Relaxed structures from a DFT study of atomic H adsorbed on Al-terminated θ-CuAl2(001) precovered with 16.4 H per nm²

They can include metastable forms and reference structures, such as a clean host or a free molecule. Learned potentials proposed many of the starting structures, and made any amorphous part.

A slab (Al64Cu24H25), relaxed in rev-vdW-DF2 with the first 48 atoms held:
113
Lattice="12.0884 0 0 0 12.0884 0 0 0 22.5" pbc="T T F"
Al 3.979 0.957 6
Al 10.023 0.957 6
Al 0.957 2.065 6
Al 7.001 2.065 6
Al 5.088 3.979 6
Al 11.132 3.979 6
Al 2.065 5.088 6
Al 8.11 5.088 6
Al 3.979 7.001 6
Al 10.023 7.001 6
Al 0.957 8.11 6
Al 7.001 8.11 6
Al 5.088 10.023 6
Al 11.132 10.023 6
Al 2.065 11.132 6
Al 8.11 11.132 6
Cu 0 0 7.218
Cu 6.044 0 7.218
Cu 3.022 3.022 7.218
Cu 9.066 3.022 7.218
Cu 0 6.044 7.218
Cu 6.044 6.044 7.218
Cu 3.022 9.066 7.218
Cu 9.066 9.066 7.218
Al 2.065 0.957 8.435
Al 8.11 0.957 8.435
Al 5.088 2.065 8.435
Al 11.132 2.065 8.435
Al 0.957 3.979 8.435
Al 7.001 3.979 8.435
Al 3.979 5.088 8.435
Al 10.023 5.088 8.435
Al 2.065 7.001 8.435
Al 8.11 7.001 8.435
Al 5.088 8.11 8.435
Al 11.132 8.11 8.435
Al 0.957 10.023 8.435
Al 7.001 10.023 8.435
Al 3.979 11.132 8.435
Al 10.023 11.132 8.435
Cu 0 0 9.653
Cu 6.044 0 9.653
Cu 3.022 3.022 9.653
Cu 9.066 3.022 9.653
Cu 0 6.044 9.653
Cu 6.044 6.044 9.653
Cu 3.022 9.066 9.653
Cu 9.066 9.066 9.653
Al 8.199 11.167 10.727
Al 10.063 0.985 10.828
Al 8.097 5.08 10.847
Al 5.003 10.024 10.836
Al 2.111 11.166 10.816
Al 3.997 0.999 10.876
Al 0.997 2.046 10.87
Al 11.142 4.01 10.88
Al 4.89 4.173 10.921
Al 2.02 5.065 10.87
Al 3.96 7.013 10.866
Al 10.029 7.006 10.85
Al 7.028 8.047 10.855
Al 0.941 8.088 10.882
Al 11.095 10.034 10.868
Al 7.289 1.838 11.046
H 6.079 3.013 11.211
Cu 12.069 0.003 12.113
Cu 9.145 3.094 12.131
Cu 0 6.044 12.142
Cu 6.046 6.076 12.148
Cu 2.979 9.027 12.127
Cu 9.041 9.071 12.13
Cu 5.999 12.075 12.056
Cu 3.007 3.002 12.167
Al 6.886 9.963 12.859
Al 0.901 10.084 13.091
Al 11.131 1.972 13.177
Al 1.893 1.093 13.433
Al 4.885 1.806 13.436
Al 7.269 4.271 13.413
Al 4.844 7.868 13.42
Al 10.858 7.878 13.399
Al 10.102 10.982 13.397
H 6.053 3.047 13.493
Al 1.244 4.221 13.453
Al 4.275 4.803 13.52
Al 10.319 4.921 13.5
H 3.074 6.019 13.527
H 8.962 5.95 13.49
Al 1.821 7.165 13.459
Al 7.873 7.258 13.52
H 6.28 11.56 13.527
H 3.204 12.042 13.527
H 8.77 12.064 13.537
H 0.05 3.048 13.938
H 11.984 9.06 13.943
Al 8.632 1.595 14.01
H 6.018 9.088 13.977
Al 3.316 10.45 14.117
H 10.284 1.534 14.629
H 1.652 10.518 14.611
H 1.601 4.684 14.944
H 10.408 7.372 14.855
H 4.416 7.502 14.919
H 10.456 10.696 14.931
H 1.501 1.349 14.963
H 4.614 1.398 14.951
H 4.626 4.447 15.03
H 7.625 4.516 14.951
H 10.561 4.498 15.018
H 1.54 7.636 14.959
H 7.546 7.555 15.048
H 7.626 1.686 15.231
H 4.27 10.371 15.376

A slab (Al64Cu24H25), relaxed in rev-vdW-DF2 with the first 48 atoms held:
113
Lattice="12.0884 0 0 0 12.0884 0 0 0 22.5" pbc="T T F"
Al 3.979 0.957 6
Al 10.023 0.957 6
Al 0.957 2.065 6
Al 7.001 2.065 6
Al 5.088 3.979 6
Al 11.132 3.979 6
Al 2.065 5.088 6
Al 8.11 5.088 6
Al 3.979 7.001 6
Al 10.023 7.001 6
Al 0.957 8.11 6
Al 7.001 8.11 6
Al 5.088 10.023 6
Al 11.132 10.023 6
Al 2.065 11.132 6
Al 8.11 11.132 6
Cu 0 0 7.218
Cu 6.044 0 7.218
Cu 3.022 3.022 7.218
Cu 9.066 3.022 7.218
Cu 0 6.044 7.218
Cu 6.044 6.044 7.218
Cu 3.022 9.066 7.218
Cu 9.066 9.066 7.218
Al 2.065 0.957 8.435
Al 8.11 0.957 8.435
Al 5.088 2.065 8.435
Al 11.132 2.065 8.435
Al 0.957 3.979 8.435
Al 7.001 3.979 8.435
Al 3.979 5.088 8.435
Al 10.023 5.088 8.435
Al 2.065 7.001 8.435
Al 8.11 7.001 8.435
Al 5.088 8.11 8.435
Al 11.132 8.11 8.435
Al 0.957 10.023 8.435
Al 7.001 10.023 8.435
Al 3.979 11.132 8.435
Al 10.023 11.132 8.435
Cu 0 0 9.653
Cu 6.044 0 9.653
Cu 3.022 3.022 9.653
Cu 9.066 3.022 9.653
Cu 0 6.044 9.653
Cu 6.044 6.044 9.653
Cu 3.022 9.066 9.653
Cu 9.066 9.066 9.653
Al 9.878 6.872 10.73
Al 4.012 0.946 10.8
Al 6.952 2.106 10.843
Al 11.187 3.925 10.807
Al 5.098 4.019 10.788
Al 3.858 6.948 10.765
Al 0.91 8.139 10.816
Al 6.937 8.134 10.846
Al 2.09 11.187 10.806
Al 8.149 11.158 10.765
Al 10.07 0.959 10.867
Al 1.043 2.027 10.864
Al 1.975 4.992 10.935
Al 5.026 10.072 10.86
Al 7.964 4.97 10.984
Al 11.018 10.165 10.954
Cu 3.157 2.956 12.031
Cu 5.961 0.044 12.13
Cu 0.074 0.077 12.105
Cu 9.097 2.958 12.111
Cu 5.967 6.124 12.114
Cu 12.076 6.053 12.111
Cu 8.957 9.024 12.106
Cu 2.953 9.106 12.096
H 5.138 4.85 12.679
Al 11.085 8.159 12.843
Al 8.124 0.798 13.029
Al 9.984 5.034 13.063
Al 4.915 8.145 13.07
Al 0.973 10.063 13.106
Al 6.928 10.12 13.067
Al 1.971 7.1 13.329
Al 11.046 1.919 13.366
Al 7.881 7.126 13.37
Al 4.035 11.007 13.423
H 2.972 0.279 13.623
Al 4.939 1.849 13.556
H 3.444 2.902 13.583
H 0.295 3.006 13.585
H 6.095 3.145 13.698
H 3.036 5.735 13.681
H 9.352 11.98 13.797
H 9.124 6.103 14.005
H 12.005 9.004 14.007
H 5.964 9.086 14.001
Al 7.737 3.186 14.139
Al 0.346 4.613 14.076
Al 1.362 0.371 14.164
Al 4.627 5.739 14.224
Al 9.331 10.3 14.159
H 7.683 1.512 14.583
H 10.775 4.572 14.576
H 4.535 7.408 14.628
H 7.669 10.472 14.628
H 1.401 10.778 14.654
H 1.65 7.518 14.847
H 10.537 1.714 14.879
H 7.524 7.602 14.873
H 4.349 10.595 14.938
H 4.785 1.347 15.066
H 7.973 4.106 15.41
H 1.272 4.753 15.356
H 1.288 1.278 15.461
H 4.973 4.86 15.488
H 10.21 10.104 15.468

A slab (Al64Cu24H25), relaxed in rev-vdW-DF2 with the first 48 atoms held:
113
Lattice="12.0884 0 0 0 12.0884 0 0 0 22.5" pbc="T T F"
Al 3.979 0.957 6
Al 10.023 0.957 6
Al 0.957 2.065 6
Al 7.001 2.065 6
Al 5.088 3.979 6
Al 11.132 3.979 6
Al 2.065 5.088 6
Al 8.11 5.088 6
Al 3.979 7.001 6
Al 10.023 7.001 6
Al 0.957 8.11 6
Al 7.001 8.11 6
Al 5.088 10.023 6
Al 11.132 10.023 6
Al 2.065 11.132 6
Al 8.11 11.132 6
Cu 0 0 7.218
Cu 6.044 0 7.218
Cu 3.022 3.022 7.218
Cu 9.066 3.022 7.218
Cu 0 6.044 7.218
Cu 6.044 6.044 7.218
Cu 3.022 9.066 7.218
Cu 9.066 9.066 7.218
Al 2.065 0.957 8.435
Al 8.11 0.957 8.435
Al 5.088 2.065 8.435
Al 11.132 2.065 8.435
Al 0.957 3.979 8.435
Al 7.001 3.979 8.435
Al 3.979 5.088 8.435
Al 10.023 5.088 8.435
Al 2.065 7.001 8.435
Al 8.11 7.001 8.435
Al 5.088 8.11 8.435
Al 11.132 8.11 8.435
Al 0.957 10.023 8.435
Al 7.001 10.023 8.435
Al 3.979 11.132 8.435
Al 10.023 11.132 8.435
Cu 0 0 9.653
Cu 6.044 0 9.653
Cu 3.022 3.022 9.653
Cu 9.066 3.022 9.653
Cu 0 6.044 9.653
Cu 6.044 6.044 9.653
Cu 3.022 9.066 9.653
Cu 9.066 9.066 9.653
Al 11.208 3.898 10.736
Al 0.909 8.177 10.683
Al 0.967 2.039 10.805
Al 5.122 3.92 10.816
Al 2.004 5.004 10.848
Al 3.958 7.022 10.835
Al 6.927 8.177 10.809
Al 11.118 10.002 10.808
Al 3.971 0.934 10.877
Al 10.017 0.906 10.872
Al 7.031 2.04 10.885
Al 7.982 4.998 10.863
Al 10.02 7.058 10.868
Al 5.029 10.078 10.866
Al 2.055 11.092 10.86
Al 8.061 11.086 10.871
Cu 5.97 0.067 12.139
Cu 9.145 2.885 12.117
Cu 3.017 2.958 12.106
Cu 12.014 6.005 12.063
Cu 5.935 6.061 12.104
Cu 9.032 9.044 12.108
Cu 3.011 9.085 12.14
Cu 0.009 12.01 12.106
Al 9.893 5.135 12.824
Al 2.002 7.024 12.889
Al 1.999 0.892 13.087
Al 3.858 5.002 13.055
Al 7.932 7.005 13.101
Al 10.084 11.085 13.107
H 7.027 11.468 13.137
Al 7.896 1.1 13.444
Al 11.113 1.824 13.378
Al 4.935 1.96 13.412
Al 4.871 7.945 13.398
Al 1.133 10.129 13.42
H 9.135 3.654 13.525
H 0.495 6.286 13.536
H 5.962 9.28 13.452
Al 4.218 10.904 13.458
H 6.213 3.136 13.583
H 12.065 3.277 13.613
H 0.144 8.709 13.575
Al 10.604 8.619 13.944
H 9.057 6.023 14.004
H 2.909 6.117 14.001
Al 7.523 9.513 13.997
H 3.005 12.022 13.981
H 9.072 12.042 14.005
Al 1.603 3.309 14.096
Al 6.245 4.723 14.151
H 10.655 10.272 14.541
H 1.523 1.658 14.602
H 4.582 4.629 14.612
H 7.493 7.803 14.557
H 7.431 1.541 14.907
H 10.671 1.548 14.893
H 4.45 1.731 14.924
H 4.703 7.52 14.933
H 1.387 10.463 14.965
H 4.672 10.566 14.955
H 10.357 7.708 15.222
H 1.787 4.231 15.377
H 7.153 4.925 15.435
H 7.803 10.278 15.359

A slab (Al64Cu24H25), relaxed in rev-vdW-DF2 with the first 48 atoms held:
113
Lattice="12.0884 0 0 0 12.0884 0 0 0 22.5" pbc="T T F"
Al 3.979 0.957 6
Al 10.023 0.957 6
Al 0.957 2.065 6
Al 7.001 2.065 6
Al 5.088 3.979 6
Al 11.132 3.979 6
Al 2.065 5.088 6
Al 8.11 5.088 6
Al 3.979 7.001 6
Al 10.023 7.001 6
Al 0.957 8.11 6
Al 7.001 8.11 6
Al 5.088 10.023 6
Al 11.132 10.023 6
Al 2.065 11.132 6
Al 8.11 11.132 6
Cu 0 0 7.218
Cu 6.044 0 7.218
Cu 3.022 3.022 7.218
Cu 9.066 3.022 7.218
Cu 0 6.044 7.218
Cu 6.044 6.044 7.218
Cu 3.022 9.066 7.218
Cu 9.066 9.066 7.218
Al 2.065 0.957 8.435
Al 8.11 0.957 8.435
Al 5.088 2.065 8.435
Al 11.132 2.065 8.435
Al 0.957 3.979 8.435
Al 7.001 3.979 8.435
Al 3.979 5.088 8.435
Al 10.023 5.088 8.435
Al 2.065 7.001 8.435
Al 8.11 7.001 8.435
Al 5.088 8.11 8.435
Al 11.132 8.11 8.435
Al 0.957 10.023 8.435
Al 7.001 10.023 8.435
Al 3.979 11.132 8.435
Al 10.023 11.132 8.435
Cu 0 0 9.653
Cu 6.044 0 9.653
Cu 3.022 3.022 9.653
Cu 9.066 3.022 9.653
Cu 0 6.044 9.653
Cu 6.044 6.044 9.653
Cu 3.022 9.066 9.653
Cu 9.066 9.066 9.653
Al 9.918 6.925 10.726
Al 4.03 0.944 10.822
Al 5.128 4.031 10.827
Al 11.033 4.065 10.824
Al 3.923 6.929 10.799
Al 0.941 8.1 10.84
Al 2.095 11.14 10.819
Al 8.135 11.179 10.807
Al 10.055 0.97 10.876
Al 7.011 2.034 10.875
Al 2.018 5.037 10.904
Al 8.041 5.036 10.892
Al 6.959 8.125 10.867
Al 5.042 10.066 10.872
Al 11.037 10.122 10.936
Al 1.244 1.797 10.975
H 0.11 2.993 11.353
Cu 3.196 3.006 12.028
Cu 9.036 2.98 12.139
Cu 0 6.038 12.123
Cu 6.054 6.041 12.139
Cu 2.988 9.056 12.11
Cu 8.984 9.064 12.097
Cu 0.005 12.079 12.121
Cu 5.971 0.046 12.154
Al 11.078 8.13 12.871
Al 4.962 8.086 13.106
Al 0.989 10.023 13.13
Al 6.981 10.162 13.129
Al 10.027 4.97 13.186
Al 7.872 1.129 13.43
Al 10.912 1.831 13.412
Al 7.166 4.133 13.404
Al 1.953 7.108 13.371
Al 7.94 7.179 13.392
Al 4.042 10.965 13.431
H 9.252 0.068 13.528
H 0.208 2.915 13.517
H 2.952 0.227 13.555
Al 4.8 1.791 13.613
H 3.374 2.941 13.585
H 3.009 5.743 13.573
H 5.988 2.992 13.789
H 9.296 6.253 13.949
Al 0.423 4.507 14.014
H 12.015 8.963 14.023
H 5.988 9.1 14.007
Al 9.468 10.543 13.993
Al 1.343 0.355 14.129
Al 4.607 5.651 14.098
H 10.858 4.531 14.64
H 4.545 7.324 14.619
H 7.809 10.556 14.605
H 1.419 10.763 14.656
H 7.676 4.635 14.846
H 1.628 7.486 14.896
H 7.527 7.59 14.889
H 7.521 1.408 14.963
H 10.597 1.568 14.958
H 4.331 10.575 14.954
H 4.569 1.277 15.103
H 1.383 4.609 15.27
H 10.418 10.424 15.26
H 1.317 1.293 15.403
H 4.758 4.73 15.378

A slab (Al64Cu24H25), relaxed in rev-vdW-DF2 with the first 48 atoms held:
113
Lattice="12.0884 0 0 0 12.0884 0 0 0 22.5" pbc="T T F"
Al 3.979 0.957 6
Al 10.023 0.957 6
Al 0.957 2.065 6
Al 7.001 2.065 6
Al 5.088 3.979 6
Al 11.132 3.979 6
Al 2.065 5.088 6
Al 8.11 5.088 6
Al 3.979 7.001 6
Al 10.023 7.001 6
Al 0.957 8.11 6
Al 7.001 8.11 6
Al 5.088 10.023 6
Al 11.132 10.023 6
Al 2.065 11.132 6
Al 8.11 11.132 6
Cu 0 0 7.218
Cu 6.044 0 7.218
Cu 3.022 3.022 7.218
Cu 9.066 3.022 7.218
Cu 0 6.044 7.218
Cu 6.044 6.044 7.218
Cu 3.022 9.066 7.218
Cu 9.066 9.066 7.218
Al 2.065 0.957 8.435
Al 8.11 0.957 8.435
Al 5.088 2.065 8.435
Al 11.132 2.065 8.435
Al 0.957 3.979 8.435
Al 7.001 3.979 8.435
Al 3.979 5.088 8.435
Al 10.023 5.088 8.435
Al 2.065 7.001 8.435
Al 8.11 7.001 8.435
Al 5.088 8.11 8.435
Al 11.132 8.11 8.435
Al 0.957 10.023 8.435
Al 7.001 10.023 8.435
Al 3.979 11.132 8.435
Al 10.023 11.132 8.435
Cu 0 0 9.653
Cu 6.044 0 9.653
Cu 3.022 3.022 9.653
Cu 9.066 3.022 9.653
Cu 0 6.044 9.653
Cu 6.044 6.044 9.653
Cu 3.022 9.066 9.653
Cu 9.066 9.066 9.653
Al 4.028 0.967 10.813
Al 11.167 3.942 10.801
Al 5.09 4.031 10.841
Al 3.899 6.912 10.789
Al 0.909 8.112 10.842
Al 2.09 11.178 10.789
Al 8.133 11.161 10.812
Al 10.059 0.982 10.867
Al 1.02 2.017 10.862
Al 7 2.043 10.864
Al 1.954 4.992 10.934
Al 8.076 5.069 10.857
Al 10.008 7.007 10.86
Al 6.976 8.117 10.866
Al 5.038 10.062 10.863
Al 11.034 10.113 10.955
Cu 3.112 2.97 12.022
Cu 5.963 0.037 12.147
Cu 0.03 0.055 12.093
Cu 9.029 2.979 12.113
Cu 6.037 6.034 12.123
Cu 12.063 6.062 12.129
Cu 9.021 9.045 12.129
Cu 2.971 9.059 12.091
Al 10.02 4.95 13.11
Al 4.947 8.086 13.089
Al 0.95 10.03 13.068
Al 6.983 10.16 13.13
Al 7.869 1.129 13.415
Al 10.945 1.882 13.393
Al 7.148 4.122 13.399
Al 1.936 7.121 13.364
Al 7.881 7.181 13.399
Al 10.9 7.91 13.403
Al 4.023 10.963 13.428
H 9.243 0.074 13.517
H 2.942 0.236 13.547
Al 4.754 1.78 13.602
H 3.292 2.89 13.58
H 0.232 2.962 13.553
H 2.986 5.75 13.568
H 5.93 2.986 13.696
H 9.064 6.049 13.893
H 12.061 9.043 13.966
H 5.961 9.115 13.992
Al 9.463 10.562 14.01
Al 1.338 0.344 14.138
Al 0.376 4.561 14.064
Al 4.588 5.653 14.086
H 10.8 4.539 14.61
H 4.535 7.324 14.605
H 7.803 10.561 14.614
H 1.422 10.764 14.606
H 7.501 1.44 14.938
H 10.574 1.604 14.925
H 7.554 4.541 14.893
H 1.62 7.512 14.885
H 10.543 7.471 14.907
H 7.453 7.582 14.893
H 4.306 10.57 14.951
H 4.559 1.279 15.101
H 10.452 10.497 15.249
H 1.331 4.689 15.32
H 1.309 1.282 15.412
H 4.725 4.71 15.351

A slab (Al64Cu24H24), relaxed in rev-vdW-DF2 with the first 48 atoms held:
112
Lattice="12.0884 0 0 0 12.0884 0 0 0 22.5" pbc="T T F"
Al 3.979 0.957 6
Al 10.023 0.957 6
Al 0.957 2.065 6
Al 7.001 2.065 6
Al 5.088 3.979 6
Al 11.132 3.979 6
Al 2.065 5.088 6
Al 8.11 5.088 6
Al 3.979 7.001 6
Al 10.023 7.001 6
Al 0.957 8.11 6
Al 7.001 8.11 6
Al 5.088 10.023 6
Al 11.132 10.023 6
Al 2.065 11.132 6
Al 8.11 11.132 6
Cu 0 0 7.218
Cu 6.044 0 7.218
Cu 3.022 3.022 7.218
Cu 9.066 3.022 7.218
Cu 0 6.044 7.218
Cu 6.044 6.044 7.218
Cu 3.022 9.066 7.218
Cu 9.066 9.066 7.218
Al 2.065 0.957 8.435
Al 8.11 0.957 8.435
Al 5.088 2.065 8.435
Al 11.132 2.065 8.435
Al 0.957 3.979 8.435
Al 7.001 3.979 8.435
Al 3.979 5.088 8.435
Al 10.023 5.088 8.435
Al 2.065 7.001 8.435
Al 8.11 7.001 8.435
Al 5.088 8.11 8.435
Al 11.132 8.11 8.435
Al 0.957 10.023 8.435
Al 7.001 10.023 8.435
Al 3.979 11.132 8.435
Al 10.023 11.132 8.435
Cu 0 0 9.653
Cu 6.044 0 9.653
Cu 3.022 3.022 9.653
Cu 9.066 3.022 9.653
Cu 0 6.044 9.653
Cu 6.044 6.044 9.653
Cu 3.022 9.066 9.653
Cu 9.066 9.066 9.653
Al 11.186 3.968 10.747
Al 9.962 0.891 10.771
Al 4.031 0.97 10.826
Al 1.055 2.011 10.812
Al 5.113 4.023 10.835
Al 8.086 5.08 10.849
Al 3.916 6.927 10.794
Al 0.908 8.12 10.835
Al 8.085 11.116 10.839
Al 2.106 11.179 10.779
Al 7.004 2.035 10.881
Al 1.998 5.037 10.916
Al 10.014 7.015 10.864
Al 6.978 8.114 10.874
Al 5.043 10.06 10.867
Al 11.03 10.091 10.947
Cu 3.124 2.99 12.024
Cu 0.027 0.026 12.081
Cu 9.041 2.97 12.11
Cu 6.039 6.035 12.125
Cu 12.074 6.066 12.134
Cu 9.014 9.047 12.142
Cu 2.977 9.069 12.086
Cu 5.958 0.039 12.166
Al 11.307 2.194 12.82
Al 0.936 9.999 13.044
Al 9.994 4.978 13.075
Al 4.947 8.098 13.093
Al 6.985 10.176 13.172
Al 1.96 7.128 13.346
Al 7.91 1.119 13.413
Al 7.148 4.115 13.387
Al 7.864 7.19 13.411
Al 10.889 7.91 13.406
Al 3.99 10.99 13.425
H 9.307 0.116 13.577
H 2.875 0.256 13.607
Al 4.757 1.792 13.611
H 3.309 2.919 13.584
H 2.98 5.742 13.598
H 5.945 2.98 13.732
H 0.191 3.011 13.94
H 9.066 6.086 13.88
H 12.048 9.035 13.965
H 5.959 9.123 14.012
Al 9.489 10.582 13.996
Al 4.594 5.66 14.086
Al 1.261 0.283 14.178
Al 0.302 4.727 14.181
H 10.717 4.638 14.638
H 4.534 7.331 14.606
H 7.834 10.576 14.635
H 1.403 10.703 14.597
H 7.561 1.462 14.937
H 7.579 4.55 14.87
H 10.578 7.44 14.912
H 1.629 7.54 14.862
H 7.435 7.576 14.909
H 4.283 10.575 14.941
H 4.549 1.286 15.109
H 10.477 10.518 15.241
H 4.747 4.723 15.355
H 1.091 1.134 15.504
H 1.239 4.84 15.452
